DFT results

DD-RSH-CAM with spin-orbit coupling run on tetragonal CdZn4Te5 [I-4, No. 82] finished: calculated VBM–CBM gap = 2.3 eV
r2SCAN run on orthorhombic Mg6AgGa5 [Cmmm, No. 65] finished: calculated VBM–CBM gap = 0.0 eV